Simulation summary

vdW-DF2 run on hexafluoroacetylacetone (enol) adsorbed on Ru(0001), with a quarter layer of O in hcp hollows (2×2), intact molecule, surface coverage 0.99 nm^-2 finished: shortest bond from adsorbate C to surface Ru = 2.22 Å